[HSE06 hybrid DFT] magnesium oxide MgO, Cu substituting for Mg, charge +1, spin 1, about Oh symmetry, nucleus: Cu with 6 O at 2.03 Å, part of the defect and with the most spin (remark: transition-metal guests' couplings missed their lab check; the orbital term is left out, and may be large): anisotropic part (A∥ − A_iso)/2 of the ⁶³Cu hyperfine interaction = 0.00 MHz